DFT results

- orthorhombic MnAlBO4 (space group Pnma, #62), temperature: 300: r2SCAN+U 4-phonon to total scattering rate ratio τ_4ph⁻¹/τ_tot⁻¹ for heat-carrying modes (phonon BTE, r2SCAN+U, 300 K) 4.8 %, phonon mean free path at 50% cumulative lattice thermal conductivity at room temperature (BTE, r2SCAN+U) 29.6 nm
- (310)-oriented tetragonal Ta13Nb2 surface (space group P42/mnm, #136): PBEsol WF 4.14 eV